At the r²SCAN level, Co$_{2}$IrSi$_{3}$ [P4/mmm] (at the lattice parameters of Ru$_{2}$IrSi$_{3}$) shows an average DOS within approximately ±0.2 eV of the Fermi level of 0.281 states/eV per atom, a DOS spin polarization near E$_{F}$ of 55.85 % and a maximum spin magnetic moment on a single atom of 1.180 μB.
At the vdW-DF2 level, TiMo$_{2}$ [Fmmm] shows a theoretical band gap of 0.0 eV.
According to HSE12, HfSi$_{2}$GeO$_{8}$ [Cmm2] has a theoretical smallest direct gap of 5.213 eV.
At the r²SCAN level, Pb$_{3}$Si$_{4}$Ge$_{7}$ [R3m] shows a mean atomic volume of 25 Å3/atom.
At the HSE06 level, NbIrCuAl [F$\bar{4}$3m] shows a theoretical band gap of 0.6 eV.
According to PBEsol, Sn$_{2}$GeSi [P$\bar{4}$m2] has a B$_{0}$ of 56 GPa.
At the PET-OMAD-S+D3(BJ) (machine-learned potential) level, LiBeP [R$\bar{3}$m] shows a Hill shear modulus of 60.61 GPa, an isotropic Young's modulus in the Voigt–Reuss–Hill (VRH) scheme of 143.3 GPa, an elastic constant C$_{11}$ of 176.5 GPa, an elastic constant C$_{12}$ of 36.09 GPa, an elastic constant C$_{13}$ of 28.56 GPa and an elastic constant C$_{33}$ of 142.3 GPa.
According to HSE06, Ga$_{4}$AsP$_{3}$ [Amm2] has a mean atomic volume of 22 Å3/atom.